Computed values

According to PBEsol, defect chalcopyrite zinc thiogallate has a mean atomic volume of 20.4 Å3/atom.
According to rev-vdW-DF2, LaSbN2I2 (Pmm2) (at 4 GPa) (remark: doubtful) has a density of states within about 0.2 eV of the Fermi energy of 0.219 states/eV per atom.